{"compound": "HfPdAu2", "space_group": "Pmmn", "method": "r2SCAN meta-GGA", "remark": "metallic, and in good metals electrons carry most of the heat", "B/G ratio": 3.25, "longitudinal wave speed cL [km/s]": 3.88, "sound velocity vT (shear mode) [km/s]": 1.81, "average elastic wave velocity vm [km/s]": 2.04, "Debye temperature θD [K]": 235, "κph,min [W m-1 K-1]": 0.63}
{"compound": "Ni2CaSi", "space_group": "P63/mmc", "method": "r2SCAN meta-GGA", "DOS at the Fermi level [per eV per atom]": 0.54}